Computed values

Compound, Space group, Theory, Lattice constant a [Å], c-axis lattice parameter [Å], D_calc [g/cc], Mean nearest-neighbor separation [Å], Smallest first-neighbour distance of molybdenum [Å], Longest Mo–X distance (X = first-shell neighbor) [Å]
Mo2W2Se7Te, P3m1, PBE+D3(BJ), 3.305, 25.77, 8.445, 2.549, 2.523, 2.699